tetragonal MgO₆Sn₅ (P4mm), +2% biaxial strain in the (001) plane, other dimensions held by r²SCAN+D3(BJ) -> m_e* 0.39 m_e
Sn3Si3N8 (C2) by TASK -> m_e* 0.31 m_e
orthorhombic Be₂Hg₂MgTe₅ (Imm2) by PBEsol -> m_e* 0.09 m_e
triclinic ordered MoOI₀.₅Cl₃.₅ (P1) by HLE17 -> m_e* 1.69 m_e
orthorhombic C₂N₂Te₂ (P2₁2₁2₁) by r²SCAN+D3(BJ) -> m_e* 1.78 m_e
triclinic C₂H₇N₃O₂ (P-1) by HSE06+D3(BJ) -> m_e* 3.27 m_e
orthorhombic Cd₄MgTe₇Zn₂ (Imm2), -1% uniaxial strain along [100] by r2SCAN -> m_e* 0.11 m_e
wurtz-stannite AgCd₂GaS₄ by PBEsol+D3(BJ) -> m_e* 0.13 m_e
AlBN2 (R3m), on the lattice of GaBN2 by PBEsol -> m_e* 0.43 m_e
orthorhombic Al₃AsN₂ (Cmc2₁) by r2SCAN -> m_e* 0.35 m_e
monoclinic AgAsCuO₃ (Pc) by PBEsol -> m_e* 2.58 m_e
trigonal Al₂Ca₂Se₅ (P-3m1) by MN12-SX -> m_e* 0.24 m_e
Sn4PtS10 (C2/m) by rev-vdW-DF2 -> m_e* 0.51 m_e
cubic Ba₂O₆SeZn (Fm-3m) by HSEsol -> m_e* 0.22 m_e
rock-salt SrO (Fm-3m) by PBEsol -> m_e* 0.50 m_e; vs measured: electron mass 0.77 m_e (polaron, Hall mobility)
trigonal ordered Ba₁.₅Sr₀.₅GeO₃ (P-3m1), +2% biaxial strain in the (10-10) plane, other dimensions held by rSCAN (remark: doubtful) -> m_e* 0.98 m_e